Computed values

| compound | system | functional | remark | result |
|---|---|---|---|---|
| bare amorphous InGaZnO4 | F atom (bonded to Xe, and to In of the surface) of intact adsorbed XeF2, coverage 0.86 per nm² | r2SCAN+rVV10 | one small patch, and a learned potential made the glass; at best metastable, as a reacted form is lower | d(F–Xe) 2.02 Å; d(F–In_surf) 2.38 Å; perpendicular height above the outermost heavy atom of the adsorbate-free substrate 0.8 Å |
| Al2O3 (amorphous, 7.2 surface OH per nm²) | F atom (bonded to Xe) of intact adsorbed XeF2, coverage 0.90 per nm² | r2SCAN+rVV10 | one small patch, and a learned potential made the glass; the surface is metastable, as it has a lower form; at best metastable, as a reacted form is lower | d(F–Xe) 1.95 Å; perpendicular height above the outermost heavy atom of the adsorbate-free substrate 1.5 Å |